Computed values

Calculations on Al2BPAs2 (P3m1) with r²SCAN yield a cell parameter a of 3.758 Å, a c lattice constant of 9.384 Å, a crystal density of 3.553 g cm⁻³, an avg. NN distance rNN of 2.252 Å, a minimum distance from P to its nearest neighbors of 2.252 Å and a longest P–neighbour distance in the first coordination sphere of 2.363 Å.
Calculations on Sr2Ca2Bi2S (I4/mmm) with AM05 yield a minimum optical phonon frequency ω_min at the Γ point (imaginary modes negative) of 48.45 cm-1.
With rVV10, we obtain for CuAg7S4 (Cm) a N(E) within ~0.4 eV of EF of 0.090 states/eV per atom and a Γ-point frequency of the computational cell's topmost phonon branch of 266.3 cm-1.
With PBEsol, we obtain for ScZrNi4Al2 (P-6m2) a minimum optical phonon frequency ω_min at the Γ point (imaginary modes negative) of 115.5 cm-1, a phonon-limited basal-plane resistivity at 300 K of 25.32 micro-ohm cm, a c-axis electron-phonon resistivity at 300 K of 36.40 micro-ohm cm, a λ of 0.455 and an electron mean free path λ (300 K) of 4.134 nm.
Calculations on CdZrPbO5 (P-1) with SevenNet-0 (machine-learned potential) yield a V/N of 14.5 Å³ per atom.
Calculations on chalcopyrite ZnGeAs2 (I-42d) with TM yield a formation energy of -0.10 eV atom⁻¹. Measurements on it find a formation enthalpy of -73.2 kJ/mol.
Calculations on ferroelectric LiNbO3 (uniaxially strained by +2.4% along [0001]) with PET-OMat-S (machine-learned potential) yield a mean phonon thermal conductivity κph at a temperature of 300 K of 3.134 W m-1 K-1, a basal-plane (⊥ c) lattice thermal conductivity at T = 300 K of 2.885 W m-1 K-1, a c-axis phonon thermal conductivity κph at T = 300 K of 3.631 W m-1 K-1 and an orientation-averaged phonon thermal conductivity at 300 K for isotopically pure material of 3.137 W m-1 K-1. Measurements on unstrained LiNbO3 (R3c) find a thermal conductivity of 0.042 W/(cm K) (300 K), a thermal conductivity of 4.5 W/(m K) (single crystal, in the basal plane, 300 K) and a thermal conductivity of 4.4 W/(m K) (single crystal, along c, 300 K).
Calculations on LiNaMoSe4 (I-4) with PBEsol yield a mh* (harmonic average over directions) of 1.501 m0.